Computed values

Cu(110) (clean surface), ordered monolayer of the amine C10H6F17N (R-NH2 → RNH2*, R = 1H,1H,2H,2H-perfluorodecyl), coverage 2.79 molecules nm⁻², 1 per surface cell; rev-vdW-DF2 (remark: this kind of calculation missed its lab check; such tilts were far too large); angle between the chain axis and the surface normal: 49 degrees
amorphous mixed oxide of indium, gallium and zinc in the atomic proportions 3:2:1, O atom (bonded to 2 In and 1 Ga; 2.58 Å from the defect) at interstitial H (charge +1; as a hydroxyl; nearest metals In at 2.6 Å, In at 2.7 Å, In at 2.7 Å, Ga at 2.8 Å and In at 3.0 Å); LAK on r2SCAN geometries (remark: such values missed their lab check; a learned potential made the glass); oxygen-17 quadrupolar coupling C_Q: 3.06 MHz
amorphous In-Ga-Zn oxide (In:Ga:Zn = 2:1:2), O atom (of a hydroxyl; neighbours Ga at 1.99 Å (which has 4 O), In at 2.25 Å (5 O), In at 2.30 Å (6 O); H at 1.025 Å; 1.02 Å from the defect) at interstitial H (charge -1; as a hydroxyl; nearest metals In at 2.6 Å, In at 2.7 Å, Ga at 2.7 Å, In at 2.8 Å and In at 3.0 Å); DFT-r2SCAN (remark: such values missed their lab check; a learned potential made the glass; it may ionize in a larger cell; metals trap two of the electrons, and in HSE06 such forms are almost never as stable as charge +1; includes a lasting rearrangement of the glass); oxygen-17 quadrupolar coupling C_Q: -3.19 MHz; EFG tensor asymmetry: 0.80
the aqueous cleavage of the Ga-N bond of GaF2(H2O)-NHGa(OH)2(H2O) (a cluster model of GaN) by HF2⁻, 3 further explicit waters, etchant at 1 mol/L, a path on which the metal first binds the new group; PBE0-D3(BJ)/SMD//B3LYP-D4 (remark: this method missed its lab check; the change with temperature is unreliable; rough, as its top isn't a saddle; the metal has fewer neighbors than in many solids, so may react far more easily than its film; the metal may hold too few waters; ωB97M-V's barriers on metals are below measured ones; forms with a further bridge, which can be much lower, were left out); common logarithm of the transition-state theory (TST) rate per bond per second in 1 molar etchant at 80 °C: 3.5
decomposition of adsorbed SiHCl₃ to adsorbed SiHCl₂ and adsorbed Cl on silicon-terminated C54 TiSi₂(111) with 5.9 preadsorbed iodine atoms per square nanometer, cell cross-section 1.36 nm^2; harmonic transition-state theory on rev-vdW-DF2 (remark: this method missed its lab check on clean surfaces' barriers; the surface itself rearranges; an adsorbed state may be short-lived; the layer has a lower arrangement that the search missed; only an estimate, as no saddle converged); log10 kb (s⁻¹ per site, unit coverages) at 300 °C: -1.3
cubic yttrium oxide, germanium–nitrogen complex (Ge_Y–N_O), ground-state structure at each charge state q; DFT-r2SCAN (remark: its two charges lie on unlike sites or axes; not checked against measurements); charge-state transition level (-2/0) referenced to the VBM: 3.38 eV; dε(0/-2)/dP, referenced to the VBM: 64 meV/GPa; ∂(E_CBM − ε(0/-2))/∂P: -36 meV/GPa
a-SiO₂ (4.1 F/nm²), C atom (bonded to 3 H and N; C-N 1.45 Å; one of 3 alike) of intact adsorbed Hf(NEtMe)4, surface concentration Γ = 0.69 nm⁻²; r2SCAN on r2SCAN+rVV10 geometries (remark: one small patch, and a learned potential made the glass; the surface is metastable, as it has a lower form); Bader effective charge of carbon in the ground state: 0.39 e; Bader atomic charge q(C) in the core-hole final state, hole charge counted: -0.75 e; Bader electrons gained by the adsorbate upon core-hole creation (overestimates the charge transfer): 0.08; peak-to-peak variation of the initial-state carbon 1s shift among like atoms: 0.19 eV
OH/H-terminated Si₀.₅Ge₀.₅(100) (OH on dimer Si, H on dimer Ge, on alternate sides of the row), etch step (*GeH)(*Si)2Si(OH) + HBr(g) → (*GeH)(*Si)SiBr(OH) + *SiH (HBr breaking the Si-Si back bond), site Si initially bonded to O (1.66 Å), Si (2.35 Å), Si (2.37 Å) and Ge (2.47 Å), 1.22 nm² cell; RPBE//r2SCAN+rVV10 (remark: not checked against measurements; one random arrangement of the alloy); adsorption energy E_ads prior to reaction, with negative values for exothermic adsorption: -0.08 eV; reaction energy from the separated reactants to the product, at the best site found: -0.06 eV
adsorbate-free Ta (110) facet, C atom (in C8H13Pt; bonded to H and 2 C, and to 2 Ta of the surface) of reacted Pt(MeCp)Me3 (split into C8H13Pt (on Ta) and CH3 (on Ta)), surface concentration Γ = 0.81 nm⁻²; PBEsol ΔSCF on r2SCAN+rVV10 geometries (remark: its lab check passed, but had no case like this; other products may be lower); C 1s binding energy (referenced to the Fermi level, calibrated to one measured line): 284.21 eV
N on Si's site with added H near the interface of SiO2 on Si0.75Ge0.25(001) strained to Si, at a depth of 3.8 Å in the Si₀.₇₅Ge₀.₂₅ from interface 1; DFT-HSE06 (remark: one site in one model; the passivant doesn't stay bonded at the defect; not checked against measurements); E_bind(H) referenced to H interstitial 8.3 Å deep in Si₀.₇₅Ge₀.₂₅, EF at valence-band maximum of Si₀.₇₅Ge₀.₂₅, positive for binding: 1.82 eV; binding energy (positive if bound) relative to interstitial H 8.3 Å into the Si₀.₇₅Ge₀.₂₅, Fermi level at mid-gap of Si₀.₇₅Ge₀.₂₅: 2.26 eV; binding energy (bound if positive) versus interstitial H at a depth of 8.3 Å in Si₀.₇₅Ge₀.₂₅, Fermi energy at the CBM of Si₀.₇₅Ge₀.₂₅: 1.34 eV
Cu substituted on the Co site in the B20 CoSi(001)/O-terminated low-quartz SiO₂(0001) coincidence interface, solute at its lowest-energy site, one per 1.54 nm², with SiO₂ strained 2.9% and 1.8% to fit a 8:7 surface-cell match at 0° rotation; DFT-r2SCAN (remark: an idealized interface, with no sites tried inside the SiO2; the partner has distorted; r2SCAN probably overstates its magnetism; the host has moments that may be an artifact; the interface was relaxed in a higher electronic state); r_min(Cu–O) measured from the solute: 2.30 angstrom; r_min(Cu–Si) measured from the solute: 2.37 angstrom; r_min(Cu–Co) measured from the solute: 2.57 angstrom; Cu solute charge from Bader analysis: 0.13 e; atomic volume of the Cu solute (Voronoi): 15.0 Å3
aqueous cleavage of the Si-N bond of SiCl(OH)2-NHSiH3 (a cluster model of nitride with leftover Cl) by HF2⁻ with NH4⁺, 3 additional explicit water molecules, 1 M preassociated etchant, associative pathway; ωB97M-V/SMD//B3LYP-D4 (remark: this method missed its lab check; ωB97M-V's Si-N barriers are far below those from measured etch rates); gas-phase ΔEel part of the activation Gibbs energy at 25 °C: -37.6 kJ/mol; continuum solvation component of the Gibbs free energy barrier at 25 °C: 9.0 kJ/mol; zero-point energy contribution to the Gibbs free energy of activation at 25 °C: 10.0 kJ/mol; thermal enthalpy part of the Gibbs energy barrier at 25 °C: -2.8 kJ/mol; -TΔS term in the Gibbs free energy barrier at 25 °C: 59.9 kJ/mol
α-Al₂O₃ (0001), clean surface, reaction AlCl3(py)* + 3 H* (on O) → Al vacancy holding 3 H + AlCl3(py)(g) (py = pyridine) at a top Al atom (originally bonded to 3 O), 1.37 nm^2 surface supercell; HSE06-D3(BJ)//r2SCAN+rVV10 (remark: not checked against measurements; a state may be metastable); ΔE_des of the etch product: 2.97 eV
(0001)-oriented cadmium surface in P6₃/mmc, #194, 17.4 Å thick slab, relaxed (1×1) surface, cleaved between atomic layers 2.90 Å apart; DFT-r2SCAN; work function φ: 3.87 eV; vs lab value: Cd (hexagonal close-packed, P63/mmc): work function 4.07 eV (photoelectric)
amorphous In-Ga-Zn oxide (In:Ga:Zn = 2:3:1), metal with a share of the trapped electrons at interstitial H (charge -1; with two electrons trapped on metals); LAK ΔSCF on r2SCAN geometries (remark: not checked against measurements; a learned potential made the glass; without the cell's charged background, about 0.2 eV higher per unit of positive charge; some sites may ionize in a larger cell; some sites include a lasting rearrangement of the glass; most sites are probably less stable than at charge +1); avg. ΔBE(Zn 2p) (4 Zn sites, vs. mean Zn BE of the defect-free film): -0.46 eV; minimum Zn 2p core-level binding-energy shift over 4 Zn sites (relative to the Zn mean in the defect-free film): -0.75 eV; maximum ΔEB(Zn 2p) over 4 Zn-occupied sites, referenced to the mean for Zn in the defect-free film: 0.14 eV
hydroxylated m-HfO₂(1̄11) with 2.3 terminal OH, 2.3 bridging OH and 2.3 H₂O per nm², surface Hf atom (bonded to 6 O, and to O of the adsorbate; 1.9 Å below the adsorbate-free surface's top heavy atom) beside reacted hexafluoroacetylacetone (enol) (split into C5HF6O2 (on Hf) and H (on O)), surface concentration Γ = 0.76 nm⁻²; r2SCAN+rVV10 (remark: other products may be lower); distance from Hf to its nearest bonded O neighbour: 2.03 angstrom; longest Hf–O bond: 2.36 angstrom; surface–adsorbate Hf–O bond length: 2.27 angstrom